Formula, System, Functional, Remark, Arrhenius activation energy of molecular desorption (250 °C) [eV], Log10 of the rate constant of molecular desorption in s⁻¹ (150 °C), Log10 of the rate constant of molecular desorption in s⁻¹ (250 °C), Log10 of the rate constant of molecular desorption in s⁻¹ (350 °C)
"SiOCH, modeled as methylated amorphous SiO2 with 2.8 Si-CH3 and 1.4 OH per nm²", "tricarbonyl(trimethylenemethane)ruthenium adsorbed on a full inhibitor layer of butyltrihydroxysilane (bound by Si(nBu)(OH)3 → SiC4H11O3* + H*; 2.8 per nm²), less one molecule per cell,, 1.45 nm² cell", transition-state theory on rev-vdW-DF2//r2SCAN+rVV10, not checked against measurements; one patch of a glass that a learned potential made; the slab may have a lower form; with estimated vibrations, 0.56, 10.9, 12.2, 13.0